Simulation summary

[rSCAN] hexagonal Nb5MoN6 (space group P-6m2), +1.6% (0001) biaxial strain: average volume per atom = 11.2 Å^3/atom
[LDA] cubic Sc2O3 (space group Ia-3): conduction-band effective mass = 1.09 m_e
[PBEsol] cubic SrNbO3, -2.25% (110) biaxial strain: density = 5.992 g/cc, mean nearest-neighbour distance = 2.145 angstrom, shortest O–neighbor distance in the first coordination shell = 1.964 angstrom, longest O–X distance (X = first-shell neighbor) = 2.008 angstrom, strain along the (110) plane normal = 2.100 %
[PET-OMat-S (machine-learned potential)] trigonal WMo2 (space group P-3m1), under uniaxial strain of +1.5% in the [0001] direction: E_strained − E_unstrained = 3.067 meV per atom, uniaxial tensile stress (negative in compression) = 4.028 GPa
[r²SCAN] hexagonal ordered MnSb0.5As0.5 (space group P-6m2) (remark: doubtful: it includes the strain energy of another functional's geometry): formation energy from the elements = -0.23 eV per atom
[PBEsol] trigonal ordered AlP0.5As0.5 (space group P3m1) (remark: without LO-TO splitting): highest optical phonon frequency at Γ = 412 1/cm
[SCAN] tetragonal V2O2Te (space group I41md): electronic DOS in a window of about ±0.2 eV centered on the Fermi energy = 0.717 states/eV per atom, DOS spin polarization near E_F = 67.18 %, highest spin moment of any atom = 1.691 μB
[HSE06@PBE] trigonal AlBN2 (space group P3m1), 10 GPa: calculated electronic band gap = 5.26 eV
[PET-OMAD-S (machine-learned potential)] tetragonal ordered Ga0.5Al0.5Sb (space group P-4m2), 1 GPa: average volume per atom = 28.3 Å^3/atom
[PBE] Na4Cl3Br (space group I4/mmm): bulk modulus B = 23 GPa
[RPBE] monoclinic Mn5O8 (space group C2/m): net magnetic moment μ = 0.08 μ_B/atom
[PET-OMAD-S (machine-learned potential)] tetragonal ordered HgSe0.5Te0.5 (space group P-4m2): average volume per atom = 31.7 Å^3/atom